First-principles data

compound, theory, remark, standard deviation over sites of the transition level (+1/0) [eV], standard deviation over sites of the transition level (0/-1) [eV], standard deviation over sites of the transition level above valence band (+1/0) [eV], standard deviation over sites of the transition level above valence band (0/-1) [eV]
"nitrogen-on-oxygen substitutional defect in InGaZnO4 (amorphous, low density, 4.75 g/cm³)", HISS, "a learned potential made the glass; not checked against measurements, and a related check on crystals missed; a single hole may be bound too weakly", 0.49, 0.32, 0.50, 0.43